formula; space group; functional; result
Cs2Na2CeS4; C2/m, monoclinic; r2SCAN+rVV10; "⟨q_Bader⟩(Cs) 0.79 e; ⟨q_Bader⟩(Na) 0.81 e; ⟨q_Bader⟩(Ce) 1.97 e; ⟨q_Bader⟩(S) -1.29 e"
Sc5Ni4Zn; P4/mmm, tetragonal; r2SCAN; "imaginary part of the dielectric constant due to interband transitions at 3 eV 12; imaginary part of the dielectric constant due to interband transitions at 5 eV 9.5"
Au3Si; Pmmn, orthorhombic; r2SCAN; "reflectance (λ = 450 nm) 62 %; reflectance (λ = 550 nm) 69 %; reflectance (λ = 633 nm) 72 %; reflectance (λ = 650 nm) 73 %"
KCaNpBr6; P-31c, trigonal; r2SCAN+U; "energy separation between the spin-up and spin-down valence band maxima 1.48 eV; absolute difference between majority- and minority-spin CBM energies 0.85 eV"
Eu6IO12; R-3, rhombohedral; r2SCAN; "Eu 5d PDOS per atom integrated over occupied states 1.1; band center ε_5d − E_F of occupied Eu states -3.72 eV; Eu 4f PDOS per atom integrated over occupied states 6.3; band center ε_4f − E_F of occupied Eu states -1.07 eV; I 5p PDOS per atom integrated over occupied states 1.5; band center ε_5p − E_F of occupied I states -7.84 eV"
SrAl2As2; R-3m, rhombohedral; r2SCAN+rVV10; "electron DOS effective mass 1.3 m0; N_c at 300 K 3.6e+19 cm^-3; energy separation between the two lowest conduction bands 0.58 eV; effective hole mass 0.20 m0; hole DOS mass m_dh 0.27 m0; valence band effective density of states N_v at 300 K 3.4e+18 cm^-3"
Ga4SnBi; F-43m; r2SCAN; "imaginary part of the dielectric constant due to interband transitions at 0.5 eV 248; imaginary part of the dielectric constant due to interband transitions at 0.75 eV 110; imaginary part of the dielectric constant due to interband transitions at 1 eV 95; imaginary part of the dielectric constant due to interband transitions at 1.25 eV 50; imaginary part of the dielectric constant due to interband transitions at 1.5 eV 46; imaginary part of the dielectric constant due to interband transitions at 2 eV 20"
KAg5S3; P-62c; HSE06; "computed E_g^dir 1.20 eV; computed electronic band gap E_g with SOC included 1.14 eV"
Tl3TbY2Te6; C2/m, monoclinic; r2SCAN+rVV10 shifted to the HSE06 gap; "refractive index at 589 nm for light polarized along b 3.45; refractive index n along [100] at λ = 589 nm 3.45; index of refraction at 589 nm for light polarized perpendicular to the ab-plane 3.54"
LaCo2Ga; R-3m, rhombohedral; r2SCAN; "average QTAIM atomic volume of La 25.7 Å^3; average QTAIM atomic volume of Co 16.4 Å^3; average QTAIM atomic volume of Ga 19.8 Å^3"
Ca4Pd2Au5; P2/m, monoclinic; r2SCAN; "reflectance (λ = 450 nm) 48 %; reflectance (λ = 550 nm) 51 %; reflectance (λ = 633 nm) 52 %; reflectance (λ = 650 nm) 53 %"
ScMg2Ag3; P4/mmm, tetragonal; r2SCAN; "unscreened plasma energy of the conduction electrons 6.02 eV; lowest bulk plasmon energy 9.80 eV; localized surface plasmon resonance quality factor −ε_1/ε_2 at 633 nm 0.73; solar absorptance of an opaque sample 28 %; luminous transmittance of a 10 nm thick film 36 %; spectral width of the indefinite-permittivity range 0.00 eV"
Ni2Ru; C2/m; r2SCAN; "d_NN(Ni–Ni) 2.45 angstrom; d_NN(Ru–Ru) 2.52 angstrom"
HfZrCoAs; P21/m, monoclinic; r2SCAN; abs(m_spin) on Co (SOC) 0.89 μB
CsMgTiBr6; C2; r2SCAN+U+rVV10; Ti atomic magnetic moment μ(Ti) 0.89 μB
C11H8Cl2CuN2O; P-1, triclinic; r2SCAN+rVV10; "absolute value of eQV_zz/h at the oxygen nucleus 11.0 MHz; highest NQR transition frequency for O 3.27 MHz"